CoPd2Ni3 (space group Amm2), -1.2% biaxial strain in the (001) plane / PBE / total magnetic moment per atom: 0.74 Bohr magnetons per atom
SrCaTi2O6 (space group I-42m) / LDA (remark: doubtful) / CBM effective mass: 0.79 m_e
Sn (tin) (space group Cmce) / PBE / mass density: 7.048 g cm⁻³ / avg. NN distance rNN: 3.247 Å / lattice constant a: 10.42 Å / lattice parameter b: 6.641 Å / c-axis lattice parameter: 6.468 Å / Sn-site bond distance averaged over the first neighbor shell: 3.348 Å [expt.: Sn (phase not stated): density 7.3 g/cm³ (293 K, higher of two allotrope values)]
W2MoS4Se2, sheet, +4% biaxial strain in its plane / PBEsol (remark: doubtful) / ionization energy: 5.67 eV